A neutral aluminum-on-ruthenium antisite defect (next to 8 Al, 3 Ni and 3 Ru) in trigonal Al6Ni3CoRu2 (P3m1) (calculated in a cell of 48 atoms) was studied in HSE03, where its near-Fermi-level density of states (DOS, window half-width ≈ 0.4 eV) equals 0.320 states/eV per atom. Within OFR2, a neutral aluminum vacancy (site 5 of 6) in trigonal Al6RhIr3 (P3m1) (calculated in a cell of 30 atoms) is found to have a near-Fermi-level density of states (DOS, window half-width ≈ 0.4 eV) of 0.485 states/eV per atom. Within r2SCAN+SOC, a neutral La-on-Ag antisite in La2AgGa2 (C2/m) (30-atom cell) is found to have a near-Fermi-level density of states (DOS, window half-width ≈ 0.4 eV) of 0.759 states/eV per atom. Within r2SCAN+SOC, a neutral carbon interstitial in rhombohedral Ta2WTi2C5 (R3m) (calculated in a cell of 40 atoms) is found to have a near-Fermi-level density of states (DOS, window half-width ≈ 0.4 eV) of 0.240 states/eV per atom. Within r2SCAN, zirconium replacing titanium in orthorhombic SnZn5Ti2 (Pbam) (1/8 substitution) is found to have a near-Fermi-level density of states (DOS, window half-width ≈ 0.4 eV) of 0.394 states/eV per atom. Within PBEsol, a neutral palladium vacancy in trigonal Bi2Pd6Sr3Sb (P-3m1) (calculated in a cell of 36 atoms) is found to have a near-Fermi-level density of states (DOS, window half-width ≈ 0.4 eV) of 0.334 states/eV per atom. A neutral Au interstitial in Au5Cu3Sn8 (P3m1) (48-atom cell) was studied in r2SCAN, where its near-Fermi-level density of states (DOS, window half-width ≈ 0.4 eV) equals 0.323 states/eV per atom. Within PBEsol, tetragonal Ga3Co4Hf (P4/mmm) is found to have a near-Fermi-level density of states (DOS, window half-width ≈ 0.4 eV) of 0.677 states/eV per atom. Within LDA, rhombohedral Ga4InPSb4 (R3m) is found to have a near-Fermi-level density of states (DOS, window half-width ≈ 0.4 eV) of 0.078 states/eV per atom. Within OFR2, tellurium replacing calcium in infinite-layer CuCaO2 (1/8 substitution) is found to have a near-Fermi-level density of states (DOS, window half-width ≈ 0.4 eV) of 0.161 states/eV per atom. Arsenic replacing platinum in L12 Pt3Fe (Pm-3m) (1/24 substitution) was studied in r2SCAN (remark: not the ground state), where its near-Fermi-level density of states (DOS, window half-width ≈ 0.4 eV) equals 0.785 states/eV per atom, its spin polarization near the Fermi level equals -45.53 %, its cell spin magnetic moment equals 37.56 μ_B and its largest atomic spin magnetic moment equals 3.605 μ_B. Within PBEsol, silicon replacing indium in hexagonal InSc4C2S (P-6m2) (1/4 substitution) is found to have a near-Fermi-level density of states (DOS, window half-width ≈ 0.4 eV) of 0.353 states/eV per atom.